Calculated properties

Ba2Co4P3As in Amm2, No. 38 by GGA-PBE → net magnetic moment 0.2 μB per atom
BaSrRuTiO6 in F-43m, No. 216 by GGA-PBE (remark: doubtful) → net magnetic moment 0.2 μB per atom
Na6MnO4 in P6_3mc, No. 186 by GGA-PBE → net magnetic moment 0.5 μB per atom
tau-manganese aluminum in P4/mmm, No. 123, lattice parameters set to MnGa values by r²SCAN → net magnetic moment 1.4 μB per atom
Ba4Sc2Co2O9 in Fmmm, No. 69 by r²SCAN → net magnetic moment 0.0 μB per atom
Co2Ni in Cm, +1% uniaxial strain along [001] by GGA-PBEsol → net magnetic moment 1.3 μB per atom
CdFe2O4 (cadmium iron oxide) in I4_1/amd, No. 141, [110], [001] shear strain component = +4.5% by GGA-PBEsol → net magnetic moment 0.0 μB per atom
MnNiF4 in P-4m2, No. 115 by r²SCAN → net magnetic moment 0.0 μB per atom
MnFeCoNi in Pmm2, No. 25, +1.6% strain along [100], no Poisson relaxation by GGA-PBEsol → net magnetic moment 0.0 μB per atom [measured: unstrained MnFeCoNi (fcc, Fm-3m): saturation moment per atom 0.19 μB (as-cast, not at 0 K)]
FeV4TaO12 in Cmmm by GGA-PBE (remark: not the ground state) → net magnetic moment 0.4 μB per atom
HfFe6Ge6 in P6/mmm, No. 191, spin-polarized, FM by r2SCAN+rVV10 → net magnetic moment 1.0 μB per atom
Ni4Zr2Si4Ge in Ibam, No. 72 by GGA-PBE → net magnetic moment 0.0 μB per atom
Co4NiAl5 in P4/m by TPSS → net magnetic moment 0.1 μB per atom
Fe5Ni in Cmmm, No. 65 by GGA-PBE → net magnetic moment 2.3 μB per atom
CrOBr (chromium oxide bromide), 2D form, lattice parameters set to CrOCl values by GGA-PBEsol → net magnetic moment 1.0 μB per atom
ReMn5Pt2 in P4/mmm, +3% biaxial strain in the (001) plane, other dimensions held by GGA-PBE → net magnetic moment 0.7 μB per atom
MnFeRh2 in P4/mmm by revPBE → net magnetic moment 0.0 μB per atom
Ba3SrV4O12 in Pmmm by r²SCAN → net magnetic moment 0.1 μB per atom
MgCdCu4O6 in Cm, No. 8 by GGA-PBE (remark: doubtful) → net magnetic moment 0.2 μB per atom
Mn2GeO4 (manganese(II) orthogermanate) in P2_12_12_1, No. 19 by PBE+U → net magnetic moment 0.0 μB per atom
InCoF4 in P-43m, No. 215, lattice parameters set to InTiF4 values by GGA-PBEsol → net magnetic moment 0.7 μB per atom
CoAl (cobalt monoaluminide) in C2/m, No. 12, spin-polarized, FM by GGA-PBE → net magnetic moment 0.2 μB per atom
CuCrAsI in R3m, No. 160, +3% (0001) biaxial strain, out-of-plane dimension fixed by GGA-PBE → net magnetic moment 0.8 μB per atom
Na2MnSnTe4 in Cm, +1.8% shear strain between [010] and [100] by LDA → net magnetic moment 0.5 μB per atom
HfZrVN3 in I4mm, No. 107 by GGA-PBEsol (remark: doubtful) → net magnetic moment 0.2 μB per atom
YMoSe3 in P3m1, +1.2% biaxial strain in the (0001) plane by LDA → net magnetic moment 0.2 μB per atom
CdMn3S4 in P-3m1, No. 164, pressure: 1.5 GPa by RPBE → net magnetic moment 0.6 μB per atom
CrMnBi2 in P-3m1, No. 164, lattice parameters set to CrMnSb2 values by GGA-PBE → net magnetic moment 1.4 μB per atom
FeCoPdCu in Pmmm, No. 47, under biaxial strain of +1.5% in the (001) plane by GGA-PBE → net magnetic moment 1.2 μB per atom
FePdAgIn in F-43m, No. 216, pressure: 4 GPa by AM05 → net magnetic moment 0.8 μB per atom
Mo2CoNi2 in I4mm by r²SCAN → net magnetic moment 0.4 μB per atom
MnInF5 in Cmcm, No. 63 by PBE+U → net magnetic moment 0.0 μB per atom